compound, space group, case, method, remark, result
CaHg3Cd3O7HCl, C2/m, -, r²SCAN+rVV10, -, enthalpy of formation -1.2 eV atom⁻¹
NbInZn2N4, I-42m, (100) facet, r²SCAN+rVV10, -, specific surface energy 2.0 J/m^2
AlHg2CuTe4, Pmn21, -, a search for surface states (r²SCAN+rVV10), "may differ on a face or cut of like energy; a narrow gap among heavy atoms, without spin-orbit coupling", computed energy depth to which empty surface states extend into the bandgap 0.00 eV; computed band gap narrowing due to occupied surface states 0.00 eV; computed total extent of surface states into the band gap 0.00 eV
PdRb2GeO4, P-1, (01-1) facet, r2SCAN, perhaps lowered by a distortion, specific surface energy 0.6 J/m^2
SnZrSr2Si2O10, P21/c, -, HSE06, -, computed bandgap 5.9 eV
thallium gallium telluride (TlGaTe2), I4/mcm, -, an optimally tuned hybrid (PBE-based), -, tuned fraction of short-range exact exchange 25.4 %; mean-square spread of the Wannier orbital chosen for optimal tuning 5.78 Å²
Ta2CrScO8, Imm2, -, HSE06, -, enthalpy of formation -3.0 eV atom⁻¹
AlCuK2As2, Ibam, (010) facet, "HSE06, as a correction to r²SCAN+rVV10", -, HSE06 ionisation potential (IP) 1.53 eV; depth of the HSE06 conduction band edge below the vacuum level at the most stable surface 0.05 eV